Formula  Space group  System  Functional  Result
Hf1 Rh1  Pmma  with the lattice vectors of NbRh  AM05  density of states within about 0.4 eV of the Fermi level 0.681 states/eV per atom
Hf2 Rh3 Ru1 Zr2  Pm  Amm2 atomic arrangement with 40% mixed pairs  r2SCAN  density of states within about 0.4 eV of the Fermi level 0.426 states/eV per atom
Cu6 Ti5 W1  Cmmm  -  vdW-DF2  density of states within about 0.4 eV of the Fermi level 1.005 states/eV per atom
Ag1 Al8 Pd7  Cm  -  AM05  density of states within about 0.4 eV of the Fermi level 0.372 states/eV per atom
Ag1 Cu1 In8 Ni2  P422  -  PBEsol  density of states within about 0.4 eV of the Fermi level 0.441 states/eV per atom
Ag1 Cs1 Np1 S3  Cmcm  -  vdW-DF2  density of states within about 0.4 eV of the Fermi level 0.578 states/eV per atom; spin polarisation near the Fermi level 100 %; largest spin moment on one atom 3.196 μB
Fe1 Ir6 W1  P4/mmm  -  PBEsol  density of states within about 0.4 eV of the Fermi level 0.711 states/eV per atom; shear modulus (Hill average) 215.1 GPa; Young's modulus (Hill average) 535.5 GPa; largest spin moment on one atom 2.915 μB; Poisson's ratio (Hill average) 0.245; longitudinal speed of sound in a polycrystal 5.538 km/s
Ag2 Cr1 Pd9  P4/mmm  NM calculation  TPSS  density of states within about 0.4 eV of the Fermi level 1.301 states/eV per atom